According to Boltzmann equation in PET-MAD, on a structure that the potential relaxed and DFT didn't, monoclinic GaAlO3 (temperature: 300, grain: 20) has a relative weight of the Wigner coherence term in κ_lat at 300 K (BTE with an ML interatomic potential) of 1.26 %, a fraction of the scattering of heat-carrying phonons arising from four-phonon (4ph) processes at 300 K in a Boltzmann transport calculation with a machine learning interatomic potential (MLIP) of 3.2 %, a κ-weighted median phonon MFP (MLIP, BTE, 300 K) of 62.3 nm, an a-axis lattice thermal conductivity at 300 K (BTE, machine-learned potential) of 18.36 W m-1 K-1, a lattice thermal conductivity along the b axis at 300 K from the Boltzmann transport equation with a machine-learning potential of 33.75 W m-1 K-1 and a c-axis lattice thermal conductivity at 300 K from the Boltzmann transport equation with a machine-learned potential of 22.14 W m-1 K-1.
According to Boltzmann equation in PET-MAD, on a structure that the potential relaxed and DFT didn't, Mg2ZnN2 (space group I4/mmm, #139) (temperature: 300, grain: 20) has a relative weight of the Wigner coherence term in κ_lat at 300 K (BTE with an ML interatomic potential) of 0.42 %, a fraction of the scattering of heat-carrying phonons arising from four-phonon (4ph) processes at 300 K in a Boltzmann transport calculation with a machine learning interatomic potential (MLIP) of 6.2 %, a κ-weighted median phonon MFP (MLIP, BTE, 300 K) of 72.6 nm, an a-axis lattice thermal conductivity at 300 K (BTE, machine-learned potential) of 37.74 W m-1 K-1, a lattice thermal conductivity along the b axis at 300 K from the Boltzmann transport equation with a machine-learning potential of 37.74 W m-1 K-1 and a c-axis lattice thermal conductivity at 300 K from the Boltzmann transport equation with a machine-learned potential of 46.32 W m-1 K-1.
At the Boltzmann equation in PET-MAD, on a structure that the potential relaxed and DFT didn't level, Sn3As2P2 (space group F-43m, #216) (temperature: 300) shows a relative weight of the Wigner coherence term in κ_lat at 300 K (BTE with an ML interatomic potential) of 3.00 %, a fraction of the scattering of heat-carrying phonons arising from four-phonon (4ph) processes at 300 K in a Boltzmann transport calculation with a machine learning interatomic potential (MLIP) of 11.0 %, a κ-weighted median phonon MFP (MLIP, BTE, 300 K) of 122.7 nm, an a-axis lattice thermal conductivity at 300 K (BTE, machine-learned potential) of 10.06 W m-1 K-1, a lattice thermal conductivity along the b axis at 300 K from the Boltzmann transport equation with a machine-learning potential of 10.06 W m-1 K-1 and a c-axis lattice thermal conductivity at 300 K from the Boltzmann transport equation with a machine-learned potential of 10.06 W m-1 K-1.
According to Boltzmann equation in PET-MAD, on a structure that the potential relaxed and DFT didn't, ScSbS3 (space group P2_1/m, #11) (temperature: 300) has a relative weight of the Wigner coherence term in κ_lat at 300 K (BTE with an ML interatomic potential) of 4.86 %, a fraction of the scattering of heat-carrying phonons arising from four-phonon (4ph) processes at 300 K in a Boltzmann transport calculation with a machine learning interatomic potential (MLIP) of 7.8 %, a κ-weighted median phonon MFP (MLIP, BTE, 300 K) of 13.5 nm, an a-axis lattice thermal conductivity at 300 K (BTE, machine-learned potential) of 1.63 W m-1 K-1, a lattice thermal conductivity along the b axis at 300 K from the Boltzmann transport equation with a machine-learning potential of 6.58 W m-1 K-1 and a c-axis lattice thermal conductivity at 300 K from the Boltzmann transport equation with a machine-learned potential of 0.97 W m-1 K-1.